According to rev-vdW-DF2, the SiC(CH₃)(NCH₃)₂ adsorbate on Ru(10-11) has a q_ads (Bader) of -0.24 e, a ΔWF on adsorption, 0.93 nm² per adsorbate of -1.30 eV and an ω_max of the adsorbate (harmonic) of 3049 1/cm.